Computed values

crystal & symmetry & case & method & result \\
\hline
SrBi2HfO6 & R3, No. 146 & - & HSE & volume 16 Å³/atom \\
Pb6STe5 & C2/m, No. 12 & (010) biaxial strain, ε = +2% & GLLB-SC & electron effective mass 0.17 m_e \\
Pt2NiAgCo8 & P2/m, No. 10 & uniaxial [010] strain of +2%, laterally clamped & HSE & calculated band gap 0.0 eV \\
CsICl6 & R-3, No. 148 & (0001) biaxial strain, ε = -3% & GGA-PBEsol & volume 29 Å³/atom \\
Sc2FeIn4Sn2 & I4/mmm & - & GGA-PBEsol & formation energy -0.3 eV/atom \\
Hf3SnO8 & R-3m, No. 166 & - & r²SCAN & density 10.11 g/cm³; mean distance to the nearest neighbour 2.177 Å; lattice constant a 3.546 Å; lattice constant c 35.41 Å; mean distance from the Sn site to its 8 nearest neighbours 2.196 Å \\
Ba3Mg2Cu2As4 & P-3m1 & - & HSE & lattice constant a 4.421 Å; lattice constant c 16.87 Å; density 5.161 g/cm³; mean distance to the nearest neighbour 2.817 Å; shortest distance from Mg to its first shell of neighbours 2.678 Å; longest distance from Mg to its first shell of neighbours 2.711 Å \\
B2NP & - & sheet, on the lattice of B2NAs & DFT-LDA & calculated band gap 1.7 eV \\